Task: estimate the N12 result for CaLuZn4 (F-43m).
Answer: mean atomic volume 19 Å3/atom

Q: What does PBEsol give for W3Mo (Fm-3m)?
A: The mean atomic volume is 16 Å3/atom.

Q: What does LAK give for tetragonal MgAg₂Sn (P4/mmm)?
A: The mean atomic volume is 21 Å3/atom.

Q: What does PET-OMat-S+D3(BJ) (machine-learned potential) give for cubic ZrRhP (F-43m)?
A: The mean atomic volume is 17 Å3/atom.

Q: What does r2SCAN give for Au2TiF6 (P-31m)?
A: The mean atomic volume is 14 Å3/atom.

Q: What does r²SCAN+D4 give for InSiS3 (P-31m)?
A: The mean atomic volume is 22 Å3/atom.

Q: What does r2SCAN give for CdSnPAs (R3m)?
A: The mean atomic volume is 27 Å3/atom.

Q: What does r2SCAN give for tetragonal HfAu₂ (I4/mmm)?
A: The mean atomic volume is 18 Å3/atom.

Q: What does r²SCAN+rVV10 give for monoclinic nickel phosphorus triselenide (C2/m) (under biaxial strain of +3.6% in the (001) plane) (remark: not the ground state)?
A: The mean atomic volume is 23 Å3/atom.

Task: estimate the MS-PBEl result for Hf2RhNi (P4/mmm).
Answer: mean atomic volume 16 Å3/atom

Q: What does WC give for MgInGa4Se8 (F-43m)?
A: The mean atomic volume is 23 Å3/atom.

Task: estimate the r2SCAN result for trigonal In₅GaAs₆ (P31m).
Answer: mean atomic volume 27 Å3/atom

Q: What does PBEsol give for tetragonal CaNiBN (P4/nmm)?
A: The mean atomic volume is 11 Å3/atom.

Q: What does r2SCAN give for rhombohedral Au₂SnSb (R-3m)?
A: The mean atomic volume is 23 Å3/atom.

Task: estimate the PBEsol result for orthorhombic Al₂SSe₂ (Imm2).
Answer: mean atomic volume 24 Å3/atom

Q: What does PBEsol give for cubic BeCd₃S₄ (P-43m) (under biaxial strain of +1% in the (001) plane)?
A: The mean atomic volume is 22 Å3/atom.

Task: estimate the WC result for hexagonal Mo₆As₅P (P-62m).
Answer: mean atomic volume 16 Å3/atom

Q: What does MACE-MPA-0 (machine-learned potential) give for monoclinic In₂ZnZrN₄ (Pm)?
A: The mean atomic volume is 15 Å3/atom.

Q: What does PBEsol give for trigonal LaCoPoO₆ (P312)?
A: The mean atomic volume is 14 Å3/atom.

Q: What does LDA give for tetragonal Mg₂YSi₂ (P4/mmm)?
A: The mean atomic volume is 19 Å3/atom.

Task: estimate the SG4 result for orthorhombic InAl₃P₂SbAs (Amm2) (pressurized to 6 GPa).
Answer: mean atomic volume 22 Å3/atom

Task: estimate the PET-OMAD-S (machine-learned potential) result for tetragonal AlGaTe₅ (I-4).
Answer: mean atomic volume 30 Å3/atom

Task: estimate the PET-OMAD-S (machine-learned potential) result for orthorhombic Ta₃MoSnP₃ (Amm2).
Answer: mean atomic volume 16 Å3/atom

Task: estimate the HSE06 result for rhombohedral LaRhCo₂ (R-3m).
Answer: mean atomic volume 20 Å3/atom